{"formula": "YSCl", "sg": "Pmmn", "xc": "r2SCAN+rVV10", "modulus of rigidity [GPa]": 18, "tensile modulus [GPa]": 45}
{"formula": "Hf3SiN2", "sg": "P63/mmc", "xc": "r2SCAN", "modulus of rigidity [GPa]": 122, "tensile modulus [GPa]": 308}
{"formula": "HgIn2Se3", "sg": "C2/m", "xc": "r2SCAN+rVV10", "modulus of rigidity [GPa]": 8, "tensile modulus [GPa]": 21}
{"formula": "LiZr3In4", "sg": "I4/mmm", "xc": "PBEsol", "modulus of rigidity [GPa]": 49, "tensile modulus [GPa]": 125}
{"formula": "K2CrO3", "sg": "Cmc21", "xc": "r2SCAN+U", "modulus of rigidity [GPa]": 15, "tensile modulus [GPa]": 41}
{"formula": "Tl2SiSe3", "sg": "P-1", "xc": "r2SCAN", "modulus of rigidity [GPa]": 7, "tensile modulus [GPa]": 18}
{"formula": "HfZrTi2Sb2", "sg": "I4mm", "xc": "r2SCAN", "modulus of rigidity [GPa]": 46, "tensile modulus [GPa]": 123}
{"formula": "La4MgTi3O12", "sg": "P-1", "xc": "r2SCAN", "modulus of rigidity [GPa]": 75, "tensile modulus [GPa]": 195}